Calculations on a C atom (in C8H13Pt; bonded to H, 2 C and Pt, and to Mo of the surface) of the adsorbed product of the step Pt(MeCp)Me3 → Pt(MeCp)Me2* + Me* on uncovered (110) face of molybdenum (coverage 0.89 per nm²) with r2SCAN ΔSCF on r2SCAN+rVV10 geometries (remark: its lab check passed, but had no case like this; the product may have lower forms) yield a C 1s BE (vs. E_F, one-point calibration to experiment) of 284.31 eV.

With PBEsol (partly with r2SCAN force constants) + T-matrix and Boltzmann transport, we obtain for S incorporated on the O sublattice in rhombohedral ZnInGaO4 (R3m, no. 160) (ordered model, (1 Ga + 3 Zn)-coordinated O site, neutral, 1e20 defects/cm³) (remark: the same calculation in r2SCAN missed its lab check; the real, disordered material conducts heat much less well) an average rate of phonon scattering by defects at 0.5 THz of 0.0059 ns⁻¹, an average rate of phonon scattering by defects at 1 THz of 0.12 ns⁻¹, an average rate of phonon scattering by defects at 1.5 THz of 1.0 ns⁻¹, an average rate of phonon scattering by defects at 2 THz of 11 ns⁻¹, an average rate of phonon scattering by defects at 3 THz of 54 ns⁻¹ and an average rate of phonon scattering by defects at 4 THz of 43 ns⁻¹.

With PBE0-D3(BJ), we obtain for the gas-phase reaction SiMe3(NC4H8) → SiMe3 + NC4H8 (NC4H8: pyrrolidino) (remark: not checked against measurements) a bond dissociation enthalpy (BDE) at 298 K of 369.0 kJ/mol and a reaction entropy at 298 K and 1 bar of 183 J/(mol K).

With ωB97M-V//PBE0-D3(BJ), we obtain for the gas-phase reaction Zn(nBu)Cl → ZnHCl + C4H8 (C4H8: 1-butene) (remark: not checked against measurements) a ΔrH(298 K) of 97.9 kJ/mol, a free energy change ΔG for the reaction at 298 K, 1 bar of 55 kJ/mol, a free energy change ΔG for the reaction at 500 K, 1 bar of 23 kJ/mol and a free energy change ΔG for the reaction at 700 K, 1 bar of -8 kJ/mol.

Calculations on H⁺ fragment ion production via e⁻ + GeH3(NiPr2) → GeH2(NiPr2) + H⁺ + 2e⁻ in the gas phase with B2GP-PLYP-D3(BJ)//ωB97X-D3(BJ) (remark: not checked against measurements) yield a thermochemical reaction threshold ΔE(0 K) of 16.83 eV.

With r2SCAN, we obtain for S substituting for Ni at the metastable form of the coincidence interface of Si-terminated NiSi2(111) with N-terminated TiN(111) (one solute atom per 0.88 nm², matched at 7:12 surface cells, rotated by 10.9°, TiN strained by -2.8% and -2.8%) (remark: this method missed its lab check; an idealized interface, with no sites tried inside the TiN; the clean interface may be only metastable; the fracture surfaces are metastable; the conductor would break within itself first) a Rice-Wang strengthening energy per solute atom (positive = strengthening, negative = embrittling), solute remaining on the NiSi2 surface of -2.18 eV and a shift in the work of separation per unit interface area due to segregation, for cleavage leaving the solute on NiSi2 of -0.40 J m⁻².

With ωB97M-V/C-PCM//B3LYP-D4, we obtain for neutral Si–N hydrolysis of Si(NHSiH3)2(OH)-NHSiH3 (Si3N4 cluster model) in water (3 further explicit waters, in pure water, direct path with no adduct) (remark: this method missed its lab check) a G(reactant complex) − G(separated reactants) at 25 °C of 18.7 kJ/mol, a G_rel of the TS (Si–O formation + Si–N scission + 3 H transfers, 25 °C, zero at isolated reactants) of 106.6 kJ/mol and a relative free energy of the product complex (PC) at 25 °C, with the sum of the isolated reactants set to zero of -10.7 kJ/mol.

Calculations on the reaction Hf(NMe2)4 → Hf(NMe2)3* + NMe2* (Hf(NMe2)4 = tetrakis(dimethylamido)hafnium) at a full inhibitor layer of pyridine (bound by pyridine → C5H4N* + H*; 3.8 per nm²) on bare (001) face of TiSi2 in the C54 structure (Strukturbericht notation) (1.57 nm² cell) with optB88-vdW//r2SCAN+rVV10 (remark: not checked against measurements; an unconfirmed saddle; the inhibitors move aside, over an unknown barrier; the slab has a lower form) yield a saddle-point energy relative to the isolated reactants of 1.91 eV, a surface reaction barrier starting from the adsorbed state of 2.84 eV and a transition-state destabilization by the inhibitor (positive if raised), inhibited minus uninhibited surface at their respective best sites of 4.61 eV.

Calculations on gaseous GeH2(NH2) (name: amidodihydridogermanium) with binary-encounter-Bethe (BEB) theory on Hartree-Fock orbitals with an ωB97M-V threshold (remark: not checked against measurements) yield an electron-impact total ionization cross section (TICS) at 50 eV of 6.83 Å², an electron-impact total ionization cross section (TICS) at 70 eV of 6.98 Å², an electron-impact total ionization cross section (TICS) at 100 eV of 6.59 Å², an electron-impact total ionization cross section (TICS) at 200 eV of 5.01 Å², an electron-impact total ionization cross section (TICS) at 500 eV of 2.84 Å² and an electron-impact total ionization cross section (TICS) at 1000 eV of 1.70 Å².

Calculations on the etch step (*N)2SiF2 + H2(g) → (*N)SiHF2 + *NH (H2 breaking the Si-N back bond; once the site has reacted with 1 HF; the site also has a dative bond to *NH2) on β-Si3N4(0001) terminated with 6.0 NH2/nm² and 6.0 NH/nm² (1.50 nm² cell) with r2SCAN+rVV10 (remark: not checked against measurements) yield an initial-state adsorption energy E_ads (negative values indicate binding) of -0.09 eV.

With ωB97M-V//ωB97X-D3(BJ), we obtain for the gas-phase dissociative electron attachment e⁻ + GaH(OEt) → GaH⁻ + OEt (remark: not checked against measurements; a structure keeps a stray imaginary mode) a thermochemical reaction threshold ΔE(0 K) of 2.14 eV.

With HSE06 ΔSCF on r2SCAN+rVV10 geometries, we obtain for a C atom (in C4H10Al; bonded to 3 H and C; one of 2 alike) of reacted AlEt3 (split into C4H10Al (on Ge) and C2H5 (on Si)) on Si0.5Ge0.5(100)-(2×1):H with one H per dimer atom (coverage 0.82 per nm²) (remark: not checked against measurements; one random arrangement of the alloy; other products may be lower) a C 1s binding energy shift relative to C bonded to 3 H and C in gas-phase AlEt3 of -0.86 eV.

With rev-vdW-DF2, we obtain for the dissociation of adsorbed Si3H8 into adsorbed SiH3SiH2SiH2 and adsorbed H on the Ru/Si-terminated (110) surface of CsCl-type RuSi (remark: this method missed its lab check; an adsorbate has partly split; the surface itself rearranges; it probably has a faster way to split) a transition-state energy relative to the adsorbed reactant of 0.74 eV.

With transition-state theory on rev-vdW-DF2//r2SCAN+rVV10, we obtain for tricarbonyl(cycloheptatriene)molybdenum adsorbed on a full inhibitor layer of bis(dimethylamino)dimethylsilane (bound by SiMe2(NMe2)2 + H* → SiC4H12N* + C2H7N; 1.8 per nm²) on amorphous Al2O3 surface with an OH density of 7.2 nm⁻² (1.11 nm² cell, gas at 10 Pa) (remark: not checked against measurements; one patch of a glass that a learned potential made; the slab has a lower form; with estimated vibrations) a lg θ_eq for molecular adsorption at 250 °C, with no reactions considered of -9.1.

Calculations on the gas-phase abstraction pathway from CoCl2 + SiH3 to CoCl + SiH3Cl with ωB97X-D3(BJ) yield an entropy of reaction at 298 K and 1 bar of -7.9 J/(mol K) and a reaction zero-point energy change ΔE_ZPE of 9.7 kJ/mol.

With HSE06, we obtain for a substitutional Y impurity in diamond cubic Si (Fd-3m, no. 227) (net spin 1 μB at charge 0 and 0 μB at charge -1) (remark: such values missed their lab check) a relaxation energy in charge state 0, from the equilibrium geometry of charge state -1 of 0.12 eV, a mean number of phonons emitted (Huang–Rhys factor) on relaxing in charge state 0 from the charge -1 geometry of 14, an effective mode energy in charge state 0, one-dimensional 0/-1 configuration coordinate of 8 meV, a relaxation energy in charge state -1, from the equilibrium geometry of charge state 0 of 0.16 eV, a mean number of phonons emitted (Huang–Rhys factor) on relaxing in charge state -1 from the charge 0 geometry of 15 and an effective mode energy in charge state -1, one-dimensional 0/-1 configuration coordinate of 11 meV.

With CCSD(T)//ωB97X-D3(BJ), we obtain for the gas-phase dissociative electron attachment e⁻ + Se(SiMe3)F → Se(SiMe3)⁻ + F (remark: not checked against measurements) a thermochemical reaction threshold ΔE(0 K) of 0.81 eV.

With PBEsol (partly with r2SCAN force constants) + T-matrix and Boltzmann transport, we obtain for F on C's site in 4H-SiC (P63mc) (4H polytype, hexagonal (h) C site, neutral, 1 unpaired electron, F relaxed off the site, 1e20 defects/cm³, averaged over directions) (remark: the same calculation in r2SCAN missed its lab check; leaves out scattering by the defect's spin or reorientation; may not be converged in the phonon mesh; from a small supercell, whose images affect the defect strongly; rough, as an atom is too loosely held to be harmonic) a lattice thermal conductivity κ_L at 200 K of 192 W/(m·K), a lattice thermal conductivity κ_L at 400 K of 101 W/(m·K) and a lattice thermal conductivity κ_L at 600 K of 72.8 W/(m·K).

Calculations on H incorporated on the N sublattice in wurtzite AlN (P6_3mc, no. 186) (charge -1, 1 unpaired electron, H relaxed off the site, like an interstitial beside a vacancy, no free-carrier scattering, 1e20 defects/cm³, averaged over directions) with HSE06 (partly with r2SCAN force constants) + T-matrix and Boltzmann transport (remark: the same calculation in r2SCAN missed its lab check on dopants that give free carriers; leaves out scattering by the defect's spin or reorientation; the change in the bonds probably reaches beyond the atoms calculated; from a small supercell, whose images affect the defect strongly; rough, as a distortion around the defect is nearly unstable) yield a phonon thermal conductivity at room temperature with the defect's mass mismatch but unchanged force constants of 321 W/(m·K).

Calculations on one Ni atom on free-standing monolayer 1H-WSe2 with one W vacancy with rev-vdW-DF2 on r2SCAN+rVV10 geometries (remark: not checked against measurements; the saddle is unconfirmed; assumes that the spin changes freely; leaving the opening costs more) yield a penetration barrier from above, relative to the landing site of 0.40 eV and an E_b(bottom→top) through the sheet, referenced to the landing site of 0.40 eV.

Calculations on a full inhibitor layer of butanethiol (bound by BuSH → C4H9S* + H*) on unpassivated (111)-oriented CoSi2 with a terminal Si-Co-Si trilayer (1.10 nm² cell, 3.6 molecules per nm²) with r2SCAN+rVV10 yield a maximum pinhole diameter after loss of the most weakly bound molecule of 3.3 Å, a fractional surface coverage by the molecules' van der Waals spheres of 0.95, a D_max of the openings in the layer of 1.4 Å and a mean vertical distance from the surface to the molecules' topmost atoms of 5.9 Å.

Calculations on the reaction 1/2 S2(g) → S(surface) on bare Ir(111) following sulfur adsorption, 15.7 × 10¹⁴ cm⁻² S added (0.76 nm² cell) with RPBE//r2SCAN+rVV10 (remark: r2SCAN+rVV10 missed its lab check; a rebuilt layer, which a real surface needn't reach) yield an average reaction energy from zero to this coverage of -0.95 eV and a coverage-averaged reaction energy, 11.8 nm⁻² → this coverage of -0.14 eV.

With scalar-relativistic r2SCAN, we obtain for the Ar + Ba system (two neutral atoms in free space) (lowest electronic state found, spin-unrestricted) a ⟨S²⟩(R = 0.25 Å) of 2.06, a ⟨S²⟩(R = 0.3 Å) of 3.01, a ⟨S²⟩(R = 0.35 Å) of 2.00, a ⟨S²⟩(R = 0.4 Å) of 0.28, a ⟨S²⟩(R = 0.45 Å) of 0.00 and a ⟨S²⟩(R = 0.5 Å) of 0.00.

With r2SCAN+rVV10//rev-vdW-DF2, we obtain for CH3C(C)CHC(C)CH3* dissociation into CH3C(C)CH* and CH3CC* on Ru(0001) with 2.0 preadsorbed CN per nm² (1.02 nm² cell) (remark: not checked against measurements) a ΔE of reaction with adsorbates at infinite separation of 0.49 eV.

Calculations on a slab model of the monoclinic HfO2 (111) surface (P21/c, free-standing, 5 cation layers) (with 4 × (O replaced by NH) on each face per 49 Å² cell) with r2SCAN+rVV10 (remark: not checked against measurements) yield a mean d(M–O_2c) at the surface of 1.99 Å, an average Bader charge of 2-fold coordinated surface O of -1.28 e, a mean d(M–O_3c) at the surface of 2.12 Å, an average Bader charge of 3-fold coordinated surface O of -1.32 e, a mean d(M–O_4c) at the surface of 2.21 Å and an average Bader charge of 4-fold coordinated surface O of -1.34 e.

With HISS, we obtain for F on O's site in amorphous In-Ga-Zn oxide (In:Ga:Zn = 5:1:6) (at an O site originally bonded to Zn at 1.91 Å, Zn at 1.93 Å, Zn at 1.94 Å, Zn at 1.98 Å) (remark: a learned potential made the glass; not checked against measurements; one site in one model) a reaction energy for filling the oxygen vacancy with ½F2 (charge state 0 → +1, Fermi level at the CBM, negative if favorable) of -4.53 eV and a reaction energy for filling the oxygen vacancy with ½F2 (charge state +2 → +1, Fermi level at the CBM, negative if favorable) of -5.58 eV.

Calculations on the reaction HfI4 → HfI3* + I* at a full inhibitor layer of acetylacetone (enol) (bound by Hacac → C5H7O2* + ½ H2; 2.7 per nm²), less one molecule per cell, on clean (110) facet of W (1.48 nm² cell, gas at 10 Pa) with transition-state theory on rev-vdW-DF2//r2SCAN+rVV10 (remark: not checked against measurements; with estimated vibrations) yield an Arrhenius E_a of the reaction from the adsorbed state at 250 °C of 0.74 eV, a log10 of the forward rate constant from the adsorbed state (s⁻¹) at 250 °C of 6.0, a base-10 logarithm of the reverse rate coefficient in s⁻¹ at 250 °C of 11.1 and a log10 of the forward rate per site in s⁻¹ at 250 °C, ignoring the reverse reaction of 3.9.

With rev-vdW-DF2//r2SCAN+rVV10, we obtain for the reaction O-H* + TaCl5 → O-TaCl4* + HCl (first ligand exchange) on hydroxylated α-cristobalite SiO2(101) with 4.9 single silanols per nm² (1.63 nm² cell) (remark: not checked against measurements) a binding energy before reaction (negative if bound) of -0.94 eV, a reaction energy from separated reactants to separated products of -0.46 eV, an energy change from the separated reactants to the separated products, at the energetically preferred site found of -0.49 eV, an energy of the adsorbed products relative to the separated reactants, before desorption of -0.88 eV and an energy required to desorb the gaseous product of 0.42 eV.

Calculations on gaseous WHF3⁺ (doublet, cation of: trifluorohydridotungsten) with ωB97X-D3(BJ) yield an energy of zero-point vibrations of 0.378 eV, a lowest harmonic vibrational frequency of 88 cm-1 and a maximum harmonic wavenumber ν̃_max of 2192 cm-1.

Calculations on gaseous In(CH2tBu)Cl2 (name: dichloro(neopentyl)indium) with PBE0-D3(BJ)//ωB97X-D3(BJ) (remark: not checked against measurements) yield an ionization energy without geometry relaxation of 9.73 eV, a vertical electron affinity (VEA) of 0.24 eV, an AEA of 1.57 eV and a first VDE of the corresponding monoanion of 2.53 eV.

With PBEsol, we obtain for wurtzite AlN with Mg on 8.33% of the cation sites and Si on 8.33% of the cation sites ((0001) film at -2% biaxial strain, one quasi-random Al40Mg4Si4N48 cell) (remark: the same calculation in r2SCAN+rVV10 missed its lab check) a thickness-extensional coupling factor squared, k_t² of 4.2 %.

Calculations on polar orthorhombic HfO2 (space group Pca2_1) with 6.25% of the cations replaced by Y and 6.25% by Ta (stress-free, one quasi-random Hf28Y2Ta2O64 cell, uniform polarization reversal with oxygen crossing the cation planes, through Pbcm) with PBEsol (remark: not checked against measurements) yield a ΔE_sw (switching barrier) of 162.2 meV per formula unit, a ΔE(reversed − initial), same dopant site occupancy of 0.2 meV per formula unit and a P_s = ΔP/2 along the c axis of 67.8 μC cm⁻².